Calculated properties

wurtzite AlN, Hf_Al-B_Al, charge 0, spin 1/2, about C1 symmetry, nucleus: Al with 4 N at 1.88 to 1.95 Å, 2.87 Å from the atom with the most spin by PBEsol on HSE06 geometries (remark: the sign means little, as η is near 1) → ²⁷Al quadrupolar coupling constant 3.93 MHz